First-principles data

With HSE06 on r2SCAN geometries, we obtain for one impact of a neutral 25 eV Kr atom on monoclinic HfO₂(1̄11) after fluorination to a coverage of 18.3 F/nm² (incident along the normal, aimed at a point 0.1 Å from the highest Hf atom, on a line that passes 0.54 Å from F 1.8 Å above the top and 0.10 Å from Hf at the top, slab at 0 K, at the moment of the greatest force on the projectile) (remark: not checked against measurements; one trajectory, not a mean) a potential energy V (zero for the slab at rest with the projectile far away) of 6.54 eV.

Calculations on one impact of a neutral 15 eV Ar atom on (2×1)-reconstructed Si₀.₅Ge₀.₅(100) surface with every dimer atom capped by a single Cl (incident along the normal, aimed at a point 0.1 Å from the highest Si atom, on a line that passes 0.64 Å from Cl 1.9 Å above the top and 0.10 Å from Si at the top, slab at 0 K, at the moment of the greatest force on the projectile) with PBEsol on r2SCAN geometries (remark: not checked against measurements; one trajectory, not a mean) yield a potential energy V (zero for the slab at rest with the projectile far away) of 6.70 eV.

With HSE06 on r2SCAN geometries, we obtain for one impact of a neutral 35 eV Ar atom on free monolayer of h-BN (incident along the normal, aimed at a point 0.1 Å from the highest B atom, on a line that passes 0.10 Å from B at the top and 1.38 Å from N at the top, slab at 0 K, at the moment of the greatest force on the projectile) (remark: not checked against measurements; one trajectory, not a mean) a potential energy V (zero for the slab at rest with the projectile far away) of 17.25 eV.

Calculations on one impact of a neutral 5 eV Cl atom on bare a-InGaZnO₄ surface (incident along the normal, aimed at a point 0.1 Å from the highest In atom, on a line that passes 1.69 Å from O at the top and 0.10 Å from In 1.2 Å below the top, slab at 0 K, at the moment of the greatest force on the projectile) with r2SCAN meta-GGA (remark: not checked against measurements; one trajectory, not a mean; a learned potential made the glass) yield a potential energy V (zero for the slab at rest with the projectile far away) of 3.34 eV.

Calculations on one impact of a neutral 35 eV Ar atom on initially bare Si(100), with buckled dimers (p(2×2)), after adding 10.2 Cl per nm² (incident along the normal, on a line that passes 1.55 Å from Cl 0.7 Å below the top and 1.81 Å from Cl 1.9 Å below the top, slab at 0 K, at the moment of the greatest force on the projectile) with r2SCAN meta-GGA (remark: not checked against measurements; one trajectory, not a mean) yield a potential energy V (zero for the slab at rest with the projectile far away) of 8.89 eV.

With PBEsol on r2SCAN geometries, we obtain for one impact of a neutral 5 eV O atom on adsorbate-free TiN(100) (incident along the normal, aimed at a point 0.1 Å from the highest Ti atom, on a line that passes 0.10 Å from Ti 0.2 Å below the top and 0.10 Å from N 2.2 Å below the top, slab at 0 K, at the moment of the greatest force on the projectile) (remark: not checked against measurements; one trajectory, not a mean) a potential energy V (zero for the slab at rest with the projectile far away) of 4.03 eV.

Calculations on one impact of a neutral 25 eV Ar atom on α-cristobalite SiO₂(101) surface with 4.9 F atoms per nm² (incident along the normal, on a line that passes 0.67 Å from F 0.9 Å above the top and 1.21 Å from Si 0.6 Å below the top, slab at 0 K, at the moment of the greatest force on the projectile) with RPBE on r2SCAN geometries (remark: not checked against measurements; one trajectory, not a mean) yield a potential energy V (zero for the slab at rest with the projectile far away) of 9.36 eV.

With r2SCAN+rVV10 on r2SCAN geometries, we obtain for one impact of a neutral 5 eV O atom on rearranged form of amorphous Si3N4 with NH2 and NH (incident along the normal, aimed at a point 0.1 Å from the highest Si atom, on a line that passes 0.60 Å from H 0.7 Å above the top and 0.66 Å from N at the top, slab at 0 K, at the moment of the greatest force on the projectile) (remark: not checked against measurements; one trajectory, not a mean; a learned potential made the glass) a potential energy V (zero for the slab at rest with the projectile far away) of 1.98 eV.

Calculations on one impact of a neutral 15 eV Ar atom on clean W(110) dosed with 14.2 O atoms per nm² (incident along the normal, aimed at a point 0.1 Å from the middle of the widest gap between the top atoms, on a line that passes 1.47 Å from O 1.2 Å above the top and 1.59 Å from O 1.2 Å above the top, slab at 0 K, at the moment of the greatest force on the projectile) with RPBE on r2SCAN geometries (remark: not checked against measurements; one trajectory, not a mean) yield a potential energy V (zero for the slab at rest with the projectile far away) of 11.74 eV.

With r2SCAN+rVV10 on r2SCAN geometries, we obtain for one impact of a neutral 50 eV Ar atom on adsorbate-free Ru(0001) (incident along the normal, aimed at a point 0.1 Å from the highest Ru atom, on a line that passes 0.10 Å from Ru at the top and 1.48 Å from Ru 2.0 Å below the top, slab at 0 K, at the moment of the greatest force on the projectile) (remark: not checked against measurements; one trajectory, not a mean) a potential energy V (zero for the slab at rest with the projectile far away) of 36.65 eV.

Calculations on one impact of a neutral 25 eV Ar atom on single layer of WS₂ (incident along the normal, aimed at a point 0.1 Å from the middle of the widest gap between the top atoms, on a line that passes 1.73 Å from S at the top and 1.87 Å from S at the top, slab at 0 K, at the moment of the greatest force on the projectile) with PBEsol on r2SCAN geometries (remark: not checked against measurements; one trajectory, not a mean) yield a potential energy V (zero for the slab at rest with the projectile far away) of 10.21 eV.

With r2SCAN meta-GGA, we obtain for one impact of a neutral 50 eV Ar atom on adsorbate-free Mo(110) (incident along the normal, aimed at a point 0.1 Å from the middle of the widest gap between the top atoms, on a line that passes 1.56 Å from Mo at the top and 1.72 Å from Mo at the top, slab at 0 K, at the moment of the greatest force on the projectile) (remark: not checked against measurements; one trajectory, not a mean) a potential energy V (zero for the slab at rest with the projectile far away) of 28.39 eV.

Calculations on one impact of a neutral 35 eV Ar atom on adsorbate-free Cu(111) (incident along the normal, aimed at a point 0.1 Å from the middle of the widest gap between the top atoms, on a line that passes 1.36 Å from Cu at the top and 1.47 Å from Cu at the top, slab at 0 K, at the moment of the greatest force on the projectile) with RPBE on r2SCAN geometries (remark: not checked against measurements; one trajectory, not a mean) yield a potential energy V (zero for the slab at rest with the projectile far away) of 18.02 eV.

Calculations on one impact of a neutral 25 eV O atom on single layer of MoS₂ (incident along the normal, on a line that passes 1.44 Å from S at the top and 1.89 Å from S at the top, slab at 0 K, at the moment of the greatest force on the projectile) with r2SCAN meta-GGA (remark: not checked against measurements; one trajectory, not a mean) yield a potential energy V (zero for the slab at rest with the projectile far away) of 4.13 eV.

With r2SCAN meta-GGA, we obtain for one impact of a neutral 25 eV Ar atom on adsorbate-free Al(111) (incident along the normal, aimed at a point 0.1 Å from the highest Al atom, on a line that passes 0.10 Å from Al at the top and 1.54 Å from Al 2.5 Å below the top, slab at 0 K, at the moment of the greatest force on the projectile) (remark: not checked against measurements; one trajectory, not a mean) a potential energy V (zero for the slab at rest with the projectile far away) of 11.48 eV.

Calculations on one impact of a neutral 25 eV Ar atom on GaN(0001), with three Cl for every four top Ga atoms (incident along the normal, on a line that passes 1.42 Å from Cl 1.8 Å above the top and 0.16 Å from Ga 0.1 Å below the top, slab at 0 K, at the moment of the greatest force on the projectile) with r2SCAN+rVV10 on r2SCAN geometries (remark: not checked against measurements; one trajectory, not a mean) yield a potential energy V (zero for the slab at rest with the projectile far away) of 10.90 eV.